Computed values

At the r²SCAN level, LiPrZn₂Al₂ (Cmmm, No. 65) shows a density of 5.00 g/cm^3, a formation energy ΔE_cp relative to the most competing phases of 65 meV atom⁻¹ and a density of states at the Fermi level of 0.30 per eV per atom.
At the rev-vdW-DF2 level, TiSeS2 (P21/m) shows a density of 4.13 g/cm^3 and a formation energy ΔE_cp relative to the most competing phases of 29 meV atom⁻¹.